DFT results

Compound & Symmetry & Case & Theory & Result \\
\hline
Ca$_{3}$Mg$_{7}$Ag$_{4}$ & C2/m, monoclinic & neutral Mg vacancy (site 3 of 4), 42-atom simulation cell & GGA-PBEsol & N(E) within ~0.4 eV of E$_{F}$ 0.525 states/eV per atom \\
Cu$_{2}$PSe$_{4}$ & I$\bar{4}$2m, tetragonal & S atom occupying a Se lattice site, 1 out of 20 & HSE & N(E) within ~0.4 eV of E$_{F}$ 0.565 states/eV per atom \\
Ta$_{3}$Sn & P4/mmm, tetragonal & neutral Sn-on-Ta antisite defect (site 2 of 2), 32-atom simulation cell & TASK & N(E) within ~0.4 eV of E$_{F}$ 0.526 states/eV per atom \\
InBP2 & P3m1 & Ga substituting for In (site 1 of 2), 1 in 8 & r²SCAN & N(E) within ~0.4 eV of E$_{F}$ 0.094 states/eV per atom \\
CuInSn2 & P4/mmm & neutral Sn-on-Cu antisite, 32-atom cell & DFT-LDA & N(E) within ~0.4 eV of E$_{F}$ 0.439 states/eV per atom \\
Co5Ni3B4 & Amm2 & - & optPBE-vdW & N(E) within ~0.4 eV of E$_{F}$ 0.969 states/eV per atom; spin polarization around the Fermi energy -32.80 %; largest atomic spin magnetic moment 0.890 μ_B \\
TlCdSb & Pnma & - & rMS-RPBEl & N(E) within ~0.4 eV of E$_{F}$ 0.151 states/eV per atom \\
Sc3ZrGe2C2 & P3m1 & Mg substituting for Sc (site 1 of 3), 1 in 12 & GGA-PBEsol & N(E) within ~0.4 eV of E$_{F}$ 0.327 states/eV per atom \\